Calculations on AlGa6Sn in P4/mmm, #123 with r²SCAN yield a minimum Ga–Al interatomic distance of 2.82 Å, a shortest Ga–Ga bond length of 2.82 Å and a minimum Ga–Sn interatomic distance of 2.82 Å.
With r²SCAN, we obtain for Na2PS2Se in C2/m, #12 a minimum P–S interatomic distance of 2.03 Å, a minimum P–Se interatomic distance of 2.19 Å and a minimum Na–S interatomic distance of 2.84 Å.
With r²SCAN, we obtain for Ge6V6Zr in P6/mmm, #191 a minimum V–Ge interatomic distance of 2.57 Å and a minimum Zr–Ge interatomic distance of 2.84 Å.
With r2SCAN+rVV10, we obtain for C14H20Cl4N2O4U in P-1 a minimum N–H interatomic distance of 1.04 Å, a minimum H–C interatomic distance of 1.08 Å, a minimum C–O interatomic distance of 1.43 Å, a minimum U–O interatomic distance of 1.78 Å, a minimum H–Cl interatomic distance of 2.66 Å and a minimum U–Cl interatomic distance of 2.68 Å.
Calculations on PtRhY2 in P4/mmm, #123 with r²SCAN yield a minimum Y–Rh interatomic distance of 2.97 Å and a minimum Y–Pt interatomic distance of 3.00 Å.
Calculations on AlPdYb in Pnma, #62 with r²SCAN yield a minimum Pd–Al interatomic distance of 2.57 Å and a minimum Yb–Pd interatomic distance of 2.92 Å.
With r²SCAN, we obtain for Rh2Zr in Pnma, #62 a minimum Zr–Rh interatomic distance of 2.68 Å.
Calculations on Br8IRb2 in P-1, #2 with r2SCAN+rVV10 yield a shortest Br–Br bond length of 2.53 Å, a minimum I–Br interatomic distance of 2.66 Å and a minimum Rb–Br interatomic distance of 3.53 Å.